formula, space group, case, lab value, functional, remark, result
SrPdZnGa, R3m, "Ba substituting for Sr, 1 in 8", -, r²SCAN, -, cell length a 4.387 Å; c 16.56 Å; average distance from the dopant site to its 11 nearest neighbors 3.464 Å; change in cell volume per atom 1.046 %
Sn3TaSSe7, No. 6, "Bi at the Se position (site 7 of 7), dopant: Bi, 14.3%", -, HSE06+D3(BJ), "doubtful: the average over energy may be far from the value at the Fermi level itself, and can even change the other way", electronic DOS in a window of about ±0.4 eV centered on the Fermi energy 0.160 states/eV per atom
Ga4PAsSb2, No. 8, "Si at the P position (site 1 of 2), on 1 of 4 sublattice sites", -, r²SCAN+D3(BJ), -, computed maximum gap around the Fermi energy 0.561 eV; computed highest occupied to lowest unoccupied eigenvalue gap 0.000 eV
Fe9Ta2Sc, No. 12, -, -, GGA-PBEsol, -, electronic DOS in a window of about ±0.4 eV centered on the Fermi energy 1.166 states/eV per atom; spin polarization near the Fermi level -9.60 %; maximum spin magnetic moment on a single atom 1.755 μ_B
Ta3W, P4/mmm, -, -, GGA-PBEsol, -, electronic DOS in a window of about ±0.4 eV centered on the Fermi energy 1.064 states/eV per atom
HfTi4Zn5, P4/mmm, -, -, PET-OMat-S (machine-learned potential), -, V/N 16.1 Å³/atom
Al3Ra2BaSi3H3, No. 146, -, -, r²SCAN, -, electron band mass 0.31 m₀
Cd2BeSeTe2, No. 119, "(100) surface plane, 4.2 Å slab", -, HSE06, -, mean nearest-neighbour distance 2.478 Å; slab thickness between the outermost nuclei 3.083 Å; minimum interatomic distance 2.344 Å
SrCF, No. 12, -, -, HSE06, -, cell length a 7.213 Å; unit-cell parameter b 4.106 Å; c 7.241 Å; mass density 3.691 g/cm³; mean nearest-neighbour distance 2.081 Å; lattice parameter β (conventional cell) 95.38 degrees
Al2CS, No. 122, "As at the S position, on 1 of 10 sublattice sites", -, DD-RSH-CAM, -, computed maximum gap around the Fermi energy 1.404 eV; computed highest occupied to lowest unoccupied eigenvalue gap 0.850 eV; total spin moment per cell 1 μ_B; maximum spin magnetic moment on a single atom 0.308 μ_B
CoPtNi3, R3m, -, -, MVS, -, computed E_gap 0.00 eV
luzonite Cu3AsS4, -, "Mo at the As position, on 1 of 4 sublattice sites", -, GGA-PBEsol, -, electronic DOS in a window of about ±0.4 eV centered on the Fermi energy 0.274 states/eV per atom
Al6Pd4NbHf5, No. 38, -, -, HSE12s, doubtful: the cell and its end members may not have kept one structure, formation energy referenced to the P-62m phases of Hf3Pd2Al3 and Nb3Pd2Al3 6.615 meV/atom
Ga2Zn3AlCu10, No. 38, -, -, PET-OMAD-S (machine-learned potential), -, Hill-averaged shear modulus G_H 51.26 GPa; E_VRH 135.7 GPa; max. Γ phonon freq. (computed cell) 312.9 cm^-1; Hill-averaged Poisson ratio 0.324; longitudinal wave velocity of the polycrystalline aggregate 4.821 km/s; transverse sound velocity v_t of the polycrystalline aggregate 2.461 km/s
Ga4SeS3, No. 187, "Si at the Ga position (site 3 of 4), on 1 of 32 sublattice sites", -, optB88-vdW, doubtful: it includes the strain energy of another functional's geometry, substitutional energy 1.63 eV
Sr2ZnNBi, No. 11, "(010) surface plane, 4.2 Å slab", -, HSE06, -, computed direct band gap 0.855 eV
MgBrAt, C2/m, "sheet, 2 layers", -, HSE06+D3, -, electron affinity (EA) 2.62 eV
In4PdSr, No. 11, "Au at the Pd position, on 1 of 4 sublattice sites", -, GGA-PBEsol, doubtful, substitutional energy 0.38 eV
Ga2O3, No. 160, -, "Ga2O3 (monoclinic, C2/m): band gap = 4.9 eV", HSE06, -, computed maximum gap around the Fermi energy 3.730 eV; computed highest occupied to lowest unoccupied eigenvalue gap 3.730 eV
Rh2KP2, No. 139, "(100) surface plane, 5.8 Å slab", -, MS-B86bl, doubtful: it includes the strain energy of another functional's geometry, surface energy γ 1.05 J/m2
MoNbHf2C4, No. 160, "(11-20) surface plane, 8.0 Å slab", -, GGA-PBEsol, -, computed E_gap 0.00 eV
CdPb3S4, No. 44, "(100) surface plane, 6.1 Å slab", -, GGA-PBEsol, -, electron affinity (EA) 4.52 eV
SnGe4Si, No. 1, "As at the Sn position (next to 2 Ge and 2 Si), on 1 of 4 sublattice sites", -, GGA-PBEsol, -, substitutional energy 0.31 eV
scheelite-type VYO4, -, "neutral vanadium vacancy, 24-atom supercell, referenced to the pure elements", -, r²SCAN, -, defect formation enthalpy ΔH_f 16.56 eV